r2SCAN meta-GGA predicts that orthorhombic Ba$_3$ZrTi$_2$O$_9$ (#35) has a volume of 13.6 Å³/atom.